First-principles data

Sr2IrPtN (space group P4/mmm) was studied in r²SCAN, where its mean Bader basin volume (Sr) equals 17.8 Å³, its mean Bader basin volume (Ir) equals 25.4 Å³, its mean Bader basin volume (Pt) equals 34.6 Å³ and its mean Bader basin volume (N) equals 12.0 Å³.
CrSnGeO6 (space group P42nm) was studied in r2SCAN+U, where its electrons per atom (filled shells, Ge 4s) equals 0.6, its band centre from the valence band top (filled shells, Ge 4s) equals -8.23 eV, its electrons per atom (filled shells, Ge 4p) equals 0.9, its band centre from the valence band top (filled shells, Ge 4p) equals -5.17 eV, its electrons per atom (filled shells, O 2p) equals 5.0 and its band centre from the valence band top (filled shells, O 2p) equals -3.20 eV.
Sc6GaAl2 (space group P42/mnm) was studied in r²SCAN, where its largest spin moment within a sphere equals 0.17 μB.
Within r²SCAN, CaPd2Al10 (space group Cmcm) is found to have a mean Bader charge (Ca) of 1.32 e, a mean Bader charge (Pd) of -3.10 e and a mean Bader charge (Al) of 0.49 e.
Ag2InSn (space group P4/mmm) was studied in r²SCAN, where its states at Fermi level with spin-orbit coupling equals 0.31 per eV per atom.
Within r2SCAN+rVV10, Sr2CaIn2As4 (space group C2/m) is found to have an elastic constant (C11) of 78.6 GPa, an elastic constant (C12) of 25.7 GPa, an elastic constant (C13) of 22.5 GPa, an elastic constant (C22) of 107 GPa, an elastic constant (C23) of 26.1 GPa and an elastic constant (C33) of 86.1 GPa.
Within r²SCAN, Y6MgIn5 (space group Cmmm) is found to have a states at the Fermi level of 0.47 per eV per atom.
Within r²SCAN, Sc4Au3Ga (space group R-3m) is found to have a states at Fermi level with spin-orbit coupling of 0.59 per eV per atom.